Simulation summary

At the r2SCAN+rVV10 level, HgZnSnGeP4 (I-4) shows a hydrogenic donor binding energy of 5.0 meV, an a_B* of a hydrogen-like donor of 97.5 Å and an ε_static (point-charge screening) of 14.7.
At the HSE06+D3 level, AgBO2 (I-42d) shows a V/N of 9.0 A^3/atom.
At the r2SCAN+rVV10 level, Nd2YMgO5Cl (P21/c) shows a B_0 of 100 GPa.
According to r2SCAN+rVV10, K2GeP2 (Ibam) has a B_0 of 28 GPa.
According to a learned potential, on a structure that the potential relaxed and DFT didn't, NaGe2 (C2/m) has a volume of the MLFF-optimized structure without DFT optimization of 23.35 A^3/atom, a MLFF formation energy E_form of the MLFF-optimised structure without DFT re-optimisation of -0.053 eV atom⁻¹ and a machine-learned force field energy above the hull of competing phases (MLFF-optimised geometry, not optimised by DFT) of 53 meV per atom.
According to r²SCAN, TiGeF6 (P-1) has a V/N of 15.4 A^3/atom.
According to r2SCAN+U, La16Ni7CrO24F16 (P-1) has a B_0 of 106 GPa.
According to r²SCAN, SrH2Te2O8 (P21/c) has a net spin moment of 0.00 μB/atom.